DFT results

Formula, Symmetry, Case, Functional, Cell volume per atom [A^3/atom]
Ta₂W₂Ru, "I4/mmm, tetragonal", -, vdW-DF2, 17.4
InGa₃As₂Sb₂, "Amm2, orthorhombic", under 2 GPa pressure, B3LYP+SOC, 27.7
CaAg₂Cu₄, "I4/mmm, tetragonal", -, PET-OMAD-S (machine-learned potential), 15.6
Ba₄Bi₂O, "I4mm, tetragonal", -, r²SCAN, 37.9